Simulation summary

[optB86b-vdW on r2SCAN geometries] MoSi₂ (space group #139), osmium diffusion by exchange with a vacancy, on the Mo sublattice, in a pair with one Mo vacancy (remark: the same calculation in r2SCAN missed its lab check; may not be converged with the cell's size; an upper bound): Q at fixed vacancy concentration = 5.69 eV
[r²SCAN] amorphous In-Ga-Zn-O (In:Ga:Zn = 3:1:1), O atom (bonded to 2 In and 1 Ga; 3.48 Å from the defect) at interstitial H (charge -1; as a hydroxyl; nearest metals Ga at 2.4 Å, In at 2.5 Å, In at 2.6 Å, Ga at 2.9 Å and In at 3.1 Å) (remark: such values missed their lab check; a learned potential made the glass; it may ionize in a larger cell; metals trap two of the electrons, and in HSE06 such forms are almost never as stable as charge +1; includes a lasting rearrangement of the glass): ¹⁷O NMR quadrupolar coupling parameter C_Q = 5.20 MHz, EFG asymmetry parameter η = 0.83
[ωB97M-V/SMD//B3LYP-D4] third transition state in the aqueous cleavage of the Ge-Ge bond of GeH(OH)2-GeH3 (a cluster model of germanium) by HF with H3O⁺, 3 further explicit waters, etchant at 1 mol/L, its parts already together, associative path; at this point: 2 H transfers: net atomic charge of the germanium centre from intrinsic atomic orbitals = 1.60 e, leaving Ge atom charge (IAO) = -0.29 e
[HSE06] 3C-SiC (space group #216), manganese replacing silicon (Mn_{Si}), 3C polytype, charge -2, spin 5/2, about Td symmetry, nucleus: Mn with 4 C at 2.06 Å, part of the defect and with the most spin (remark: not checked against measurements): e²Qq/h (⁵⁵Mn) = 0.00 MHz
[DD-PBE0 on HSE06 geometries] beta-Ga₂O₃, complex formed by aluminum replacing gallium and magnesium replacing gallium (Al_{Ga}–Mg_{Ga}), charge 0, spin 1/2, on the Ga site with 6 O at a mean 2.00 Å and the Ga site with 6 O at a mean 2.00 Å, about C1 symmetry, nucleus: O with 3 Ga at 1.84 to 1.96 Å, 3.05 Å from the atom with the most spin: isotropic ¹⁷O HFCC = -3.50 MHz, A_dip(¹⁷O) (A∥ = A_iso + 2A_dip) = -3.58 MHz, quadrupolar coupling constant χ of oxygen-17 = 4.73 MHz, integrated spin magnetization in the atom's Voronoi volume = 0.018 electrons
[RPBE//rev-vdW-DF2] reaction N2H4* → 2 NH2* on Ir(211) precovered with 1.6 hfac per nm², 1.82 nm² cell, hfac: hexafluoroacetylacetonate (remark: not checked against measurements): reaction energy E_rxn, non-interacting separate adsorbates = -1.85 eV
[HSE06 on r2SCAN geometries] amorphous In-Ga-Zn-O (In:Ga:Zn = 3:2:1), O atom (bonded to 2 In, 1 Ga and 1 Zn; to 1 In, 1 Ga and 1 Zn without the defect; 2.74 Å from the defect) at interstitial H (charge -1; as H on metal; nearest metals In at 1.8 Å, In at 2.2 Å, Zn at 2.8 Å, In at 3.2 Å and Ga at 3.4 Å) (remark: such values missed their lab check; a learned potential made the glass; usually not the lowest form at this charge): ¹⁷O NMR quadrupolar coupling parameter C_Q = -4.67 MHz
[LDA] an SnS-type monolayer of SiS, relaxed from a polar start (remark: not checked against measurements; another form is lower than the polar one): valence band edge referenced to the upper vacuum level = -5.391 eV, energy of the conduction band bottom with the top-side vacuum level set to zero = -4.308 eV
[PBEsol on r2SCAN geometries] W/a-Al₂O₃/W junction with (110)-oriented electrodes, model's 2 W atoms bonded to ten W and one O in the electrode in a stack (remark: atoms' shifts narrowly missed their lab check; one small model of the interface; the stack has a lower, rebuilt form): mean initial-state W 4f binding energy shift relative to the electrode-interior average = 0.18 eV, minimum initial-state W 4f binding energy minus the mean value inside the electrode = 0.15 eV, maximum initial-state contribution to the W 4f binding-energy shift, measured from the mean line inside the electrode = 0.21 eV
[TASK on r2SCAN geometries] GaSb (F-43m) with Zn on 1.56% of the Ga sites (2.7×10²⁰ cm⁻³), periodic array of neutral dopants, at the undoped r2SCAN+rVV10 lattice, no spin-orbit coupling (remark: the same calculation in HSE06 missed its lab check): calculated doping-induced band gap change between the host-like band edges = -0.019 eV
[PBEsol + non-self-consistent spin-orbit coupling on rescaled r2SCAN geometries] OsAl (space group #221), substrate-free layer, 1.12 nm thick, parallel to the (111) plane, thickness 13 atomic layers, two Al-terminated surfaces, T = 300 K, I ∥ [101̄] (remark: not checked against measurements): ballistic conductance per unit width = 9.91 G₀/nm, ballistic conductance per unit area = 0.683 ×10¹⁵ S/m², per-area ballistic conductance ratio (G/A)/(G/A)_bulk = 0.547, σ/σ_bulk (same constant τ) = 0.278
[PBEsol on HSE06 geometries] monoclinic ZrO2 (space group P21/c), Hf on Zr's site next to Nb on Zr's site, charge -1, spin 1, about C1 symmetry, nucleus: Zr with 7 O at 2.07 to 2.26 Å, 3.43 Å from the atom with the most spin (remark: hardly checked against measurements for such a metal; the isotropic part lacks core polarization): b(⁹¹Zr) (axial hf coupling, A∥ = a + 2b) = 0.22 MHz
[r2SCAN ΔSCF on r2SCAN+rVV10 geometries] bare Mo(110), C atom (bonded to H and 2 C, and to 3 Mo of the surface) of intact adsorbed Ru(EtCp)2, coverage 0.89 per nm² (remark: not checked against measurements; partly dissociated, with a bond stretched by over 18%): ΔE_B(C 1s) after adding the work function Φ of the adsorbate-free surface, relative to C bound to H, 2 C and Ru in gaseous (EtCp)2Ru (1.43, 1.43 and 2.18 Å from its non-H neighbors) = -0.79 eV, initial-state part of the C 1s shift (relative to C bonded to H, 2 C and Ru in gaseous Ru(EtCp)2, 1.43, 1.43 and 2.18 Å from its heavy neighbours, after adding the adsorbate-free surface's work function) = 1.81 eV, final-state (screening) part of the C 1s shift (relative to C bonded to H, 2 C and Ru in gaseous Ru(EtCp)2, 1.43, 1.43 and 2.18 Å from its heavy neighbours, after adding the adsorbate-free surface's work function) = -2.60 eV
[LAK on r2SCAN geometries] amorphous InGaO_x (In/Ga = 1/2), Ga atom (bonded to 6 O; to 5 O without the defect; 3.86 Å from the defect) at interstitial H (charge -1; as H on metal; nearest metals Ga at 1.5 Å, Ga at 1.9 Å, Ga at 2.8 Å, In at 3.0 Å and Ga at 3.1 Å) (remark: such values missed their lab check; a learned potential made the glass; usually not the lowest form at this charge): ⁷¹Ga quadrupole coupling constant (C_Q) = 7.9 MHz
[LDA on PBEsol geometries] Nb (space group #229), random distribution of interstitial fluorine, c = 6.0/100 per lattice site: N(E_F) = 1.1 states/(eV atom)
[HISS] interstitial H in the near-interface region of the Al₂O₃/As-terminated GaAs(001) system, 3.5 Å into the amorphous Al2O3 from interface 2, the lower As-terminated (001) face of GaAs against Al2O3, bonded to 1 O at charge +1, bonded to 1 Al at charge -1 (remark: one site in one model; one charge is only metastable; the same calculation in HSE06 missed its lab check): Fermi level position above the GaAs VBM where the stable charge state changes between +1 and -1 = -0.10 eV